K4ZnCdPbSn in Cm; HSE06; mean K–neighbor distance (15 nearest neighbors): 4.041 Å